Calculated properties

## Zn3As2S2 (I4_1/amd)
r2SCAN+rVV10 results
volumetric mass density: 4.69 g/cm^3
E_compound − E_competing phases: 62 meV per atom
crystal binding energy relative to isolated atoms: 3.05 eV/atom
electronic density of states at the Fermi level N(EF): 0.15 per eV per atom